First-principles data

CaPtAl (space group Pbcm), neutral Pt on the Al site, 24 atoms/cell; r2SCAN+SOC; N(E) within ~0.4 eV of E_F 0.415 states/eV per atom
La₃SO₃ (space group R3̄); HSE06; atomic volume 21 Å3/atom
YCu2Si2 (space group I4/mmm), (100) surface, 3.9 Å film; HSE06 (remark: doubtful: it includes the strain energy of another functional's geometry); surface energy per unit area 1.7 J/m2
ZrTiN (space group C2/m), (001) surface plane, 9.9 Å slab; vdW-DF-C09 (remark: doubtful: it includes the strain energy of another functional's geometry); surface energy per unit area 2.2 J/m2
WFe4Zn (space group F-43m), neutral Zn vacancy, 24-atom cell; r2SCAN+rVV10; N(E) within ~0.4 eV of E_F 0.597 states/eV per atom; spin polarization near E_F 14.91 %; total spin magnetic moment of the cell 29.33 μB; largest local magnetic moment (spin contribution) 2.295 μB
Co₂PtAl₄ (space group C2/m); PET-OMat-S (machine-learned potential) (remark: doubtful); mixing enthalpy with respect to R3̄m Pt₃Al₄ and R3̄m Co₃Al₄ 20.23 meV per atom
La₄GaSn₃ (space group Pmm2); WC; N(E) within ~0.4 eV of E_F 0.857 states/eV per atom
RuCoAl₂ (space group Pmm2), neutral Ru on the Co site (next to 8 Al, 4 Co and 2 Ru), 24-atom cell, chemical potentials of the pure elements; SevenNet-l3i5 (machine-learned potential); defect formation enthalpy ΔH_f 0.0 eV
RbIn4 (space group I4/mmm), neutral In-on-Rb antisite, 25-atom cell; HISS; N(E) within ~0.4 eV of E_F 0.300 states/eV per atom
C40 moly disilicide, Pb on the Mo site, 1 of 9 replaced; r²SCAN; cell length a 4.692 Å; c-axis length 6.660 Å; average nearest-neighbor distance at the 10-coordinate dopant site 2.805 Å; change in cell volume per atom 5.922 %
AuCu₂Zn, film, in (100) orientation,, roughly 8 Å in thickness, outermost Au sites occupied by Ag; PBEsol; mean nearest-neighbour distance 2.575 Å; thickness t measured between outermost atomic centres 5.812 Å; substituent–host NN distance in the slab 2.659 Å
Cd₅Zn₂S₇ (space group P1), Al on the Cd site (site 5 of 5), 1 of 10 replaced; PBEsol; substitution energy 0.1 eV